Computed values

initially bare amorphous HfO2, with O replaced by 2 Cl at 0.8 per nm², recoil ejection of Hf from the surface, kick along the outward normal to the Hf atom, which has 5 Hf-O and 1 Hf-Cl bonds to the surface and lies 1.50 Å below the highest atom, 1.19 nm² cell at 0 K, one trajectory after a recoil of 18.69 eV, the departing fragment being the kicked atoms with any ligands that hung on them, less any that have broken away by r2SCAN molecular dynamics (remark: a learned potential made the glass) => F_restore on the departing fragment, t = 113.92 fs 1.15 eV/Å, F_restore on the departing fragment, t = 150.38 fs -1.27 eV/Å, F_restore on the departing fragment, t = 183.37 fs 2.04 eV/Å, F_restore on the departing fragment, t = 226.39 fs 3.83 eV/Å, F_restore on the departing fragment, t = 286.26 fs 0.02 eV/Å